When a surface Ta atom (bonded to 10 Ta, and to As of the adsorbate; level with the adsorbate-free surface's top heavy atom) beside reacted AsH3 (split into As (on Ta) and 3 × H (on Ta)) on bare Ta(110) (coverage 0.81 per nm²) is calculated with PBEsol ΔSCF on r2SCAN+rVV10 geometries (remark: its lab check passed, but had no case like this; other products may be lower), the EB(Ta 4f7/2) (EF = 0, calibrated to one experimental line) is 21.79 eV and the ΔEB(Ta 4f7/2) relative to the substrate line is 0.22 eV.